We ran r²SCAN on YAG (yttrium aluminum garnet) (space group Ia-3d) and found that its static dielectric constant is 11.1. As measured, it has a static permittivity of 10.6 (garnet, single crystal, microwave frequency).

We ran r²SCANh on aragonite (calcium carbonate) and found that its static dielectric constant is 8.8. When it is measured, the static permittivity is 8.67 (aragonite, at 1 MHz).

When monoclinic lanthanum dititanate is calculated with r²SCAN+rVV10, the static dielectric constant is 55.5. Experiment gives it a static permittivity of 47 ((110) layered perovskite, at microwave frequency).

We ran PBE+D3 on barium zinc fluoride (BaZnF4) (space group Cmc21) and found that its static dielectric constant is 13.5.